Cs2SnCl4Br2 in I4/mmm, #139, (100) surface, d_slab = 15.0 Å; DFT (r2SCAN); electron affinity: 4.58 eV
CoPt4Pd in P4/mmm; DFT (PBEsol); volume: 14.2 Å³ per atom
Ti4IrRh in P4/mmm, #123, (101) surface, d_slab = 5.8 Å; DFT (PBEsol); density of states within about 0.2 eV of the Fermi level: 1.063 states/eV per atom
AgGaO2 in I-42d; optPBE-vdW (remark: doubtful: it includes the strain energy of another functional's geometry); formation energy: -1.31 eV per atom
Pb2HgF6 in Immm, (001) surface, 12.2 Å film; DFT (r2SCAN); surface energy: 0.28 J/m²
Y3CuO in Cmcm, #63, (100) surface, d_slab = 5.3 Å; hybrid DFT (HSE06); density of states within about 0.4 eV of the Fermi level: 0.722 states/eV per atom
SrCaAg in I4mm, #107; optPBE-vdW; elastic constant C13: 15.64 GPa; elastic constant C33: 37.24 GPa; elastic constant C44: 14.78 GPa; Poisson's ratio (Hill average): 0.290; longitudinal speed of sound in a polycrystal: 3.199 km/s; transverse speed of sound in a polycrystal: 1.740 km/s
Hg2ZnTe3 in P3m1, (11-20) surface, 4.5 Å film; DFT (LDA); ionization energy: 5.39 eV
InGa4NAs4 in R3m, #160, (11-20) surface, d_slab = 3.9 Å; DFT (r2SCAN); surface energy: 0.52 J/m²
ZrAuCu4 in F-43m; WC; density of states within about 0.4 eV of the Fermi level: 0.449 states/eV per atom
Cd2OTe in I-42d, #122, (110) surface, d_slab = 8.2 Å; SevenNet-l3i5 (machine-learned potential); surface energy: 0.32 J/m²
ScNiAl in P-62m, #189, (10-10) surface, d_slab = 17.7 Å; hybrid DFT (HSE06); density of states within about 0.2 eV of the Fermi level: 0.563 states/eV per atom
LaAgCuGe2 in I-4m2, #119, (100) surface, d_slab = 6.4 Å; DFT (LDA) (remark: doubtful: it includes the strain energy of another functional's geometry); surface energy: 1.46 J/m²
Ba2SrCa in P4/mmm, #123, substitutional Y on the Sr site, 1/8 substitution; BLYP; substitution energy: 0.49 eV
Zr3TiTe12 in Cm, #8; DFT (r2SCAN) (remark: doubtful: it includes the strain energy of another functional's geometry); formation energy: -0.75 eV per atom
WMoGe4 in Cmmm, #65; HISS; density of states within about 0.4 eV of the Fermi level: 0.108 states/eV per atom